Simulation summary

[HSE06 + transition-state theory with r²SCAN prefactors] oxygen vacancy in amorphous Ga–Zn–O (Ga:Zn = 1:5), 150-atom sample no. 1 (remark: a learned potential made the glass; not checked against measurements): log10 of the defect's diffusivity in cm²/s (charge +2, at 100 °C) = -20.9, log10 of the defect's diffusivity in cm²/s (charge +2, at 200 °C) = -16.7, log10 of the defect's diffusivity in cm²/s (charge +2, at 300 °C) = -14.1, log10 of the defect's diffusivity in cm²/s (charge +2, at 400 °C) = -12.2